First-principles data

* GaP [F-43m], recoiling Ga atom, bonded to 4 P, 144-atom cell at 0 K, kicked along [-1 -0.72 0.65], 11° from pointing at a bonded neighbour, on a line that passes 0.5 Å from the P atom 2.3 Å ahead, one trajectory after a recoil of 17.2 eV: r2SCAN molecular dynamics final number of gallium vacancies (V_Ga) 0.00, final number of phosphorus vacancies (V_P) 0.00, number of displaced atoms remaining (interstitial, off-site or antisite) 2, like-atom replacement count 1, final displacement of the primary knock-on atom 0.0 Å
* gallium nitride [P6_3mc, no. 186], Ga primary knock-on atom (PKA), wz, primary knock-on atom with 4 N neighbours, 192 atoms, T = 0 K, launched along [0.78 0.11 -0.89 -1], 52° off a bond, passing 1.1 Å from the Ga atom 4.4 Å downrange, one run at E_PKA = 29.7 eV: r2SCAN molecular dynamics final number of gallium vacancies (V_Ga) 1, final number of nitrogen vacancies (V_N) 0.00, number of displaced atoms remaining (interstitial, off-site or antisite) 1, like-atom replacement count 0.00, final displacement of the primary knock-on atom 4.3 Å